Computed values

rev-vdW-DF2 gives CHCHO/Ni(111) a shortest C-Ni distance (adsorbate C, surface Ni) of 1.97 Å, a shortest O-Ni distance (adsorbate O, surface Ni) of 1.92 Å, a maximum C-H bond length within the adsorbate of 1.12 Å, a d(C–C) in the adsorbate of 1.42 Å and a d(C–O) in the adsorbate of 1.28 Å.
rev-vdW-DF2 predicts that CH2C(CH2)NC(CH3)NCCH2 adsorbed on Ni-terminated δ-Ni2Si(100) (axes b < a < c) has a shortest C-Ni distance (adsorbate C, surface Ni) of 1.91 Å, a shortest N-Si distance (adsorbate N, surface Si) of 1.87 Å, a shortest N-Ni distance (adsorbate N, surface Ni) of 1.94 Å, a max. C-C bond length (adsorbate) of 1.50 Å and a maximum C-N bond length within the adsorbate of 1.43 Å.